DFT results

formula & symmetry & case & functional & remark & result \\
\hline
orthorhombic Ta6CrMo5 & Immm & +3% biaxial strain in the (010) plane, other dimensions held & DFT-HSE06 & - & electronic density of states near the Fermi level (within about 0.4 eV) 0.738 states/eV per atom; energy relative to the unstrained structure 46.83 meV per atom; half-trace of the in-plane stress tensor (compression negative) 14.41 GPa \\
monoclinic SnMoS3Se & C2/m & - & rev-vdW-DF2 & - & electronic density of states near the Fermi level (within about 0.4 eV) 0.481 states/eV per atom \\
tetragonal TiV3Mn8 & P-4m2 & - & DFT-PBEsol & - & electronic density of states near the Fermi level (within about 0.4 eV) 1.479 states/eV per atom \\
hexagonal Sc3P2Bi & P63/mmc & - & TM & doubtful: the average over energy may be far from the value at the Fermi level itself, and can even change the other way & electronic density of states near the Fermi level (within about 0.4 eV) 0.382 states/eV per atom \\
trigonal Hf2Zr2NbS10 & P3m1 & at 1.5 GPa & rev-vdW-DF2 & - & electronic density of states near the Fermi level (within about 0.4 eV) 0.216 states/eV per atom \\
orthorhombic Fe2Pd7 & Fmmm & spins alternating (110) planes & DFT-r2SCAN & - & electronic density of states near the Fermi level (within about 0.4 eV) 0.757 states/eV per atom; largest local spin magnetic moment μ_spin 3.503 Bohr magnetons \\
tetragonal TiAu4Zn3 & I41/amd & - & DFT-PBEsol & - & electronic density of states near the Fermi level (within about 0.4 eV) 0.551 states/eV per atom; relative energy E_rel (reference: P4/mmm ordering) 16.01 meV per atom \\
hexagonal Fe3InSn2 & P6/mmm & at 16 GPa & mTASK & - & electronic density of states near the Fermi level (within about 0.4 eV) 0.347 states/eV per atom; largest local spin magnetic moment μ_spin 2.431 Bohr magnetons \\
tetragonal V3As2 & P4/m & - & DFT-r2SCAN & doubtful & electronic density of states near the Fermi level (within about 0.4 eV) 0.596 states/eV per atom; spin polarization around the Fermi energy 9.32 %; largest local spin magnetic moment μ_spin 1.954 Bohr magnetons \\
orthorhombic GeAs2S2Te2 & Pmm2 & on the lattice of GeSb2S2Te2 & TM & - & electronic density of states near the Fermi level (within about 0.4 eV) 0.295 states/eV per atom \\
rhombohedral TaSnSi4CGe5 & R3 & - & DFT-PBEsol & - & electronic density of states near the Fermi level (within about 0.4 eV) 0.431 states/eV per atom \\
monoclinic TaPt3Se8 & C2/m & +1.6% uniaxial strain along [001], other dimensions held & DFT-r2SCAN & - & electronic density of states near the Fermi level (within about 0.4 eV) 0.266 states/eV per atom \\